crystal & space group & method & remark & highest-frequency Γ mode without LO–TO splitting [1/cm] \\
\hline
Rb$_2$Li$_2$ZnCdSe$_4$ & C222, no. 21 & r2SCAN+D3(BJ)-ATM & without LO-TO splitting & 378 \\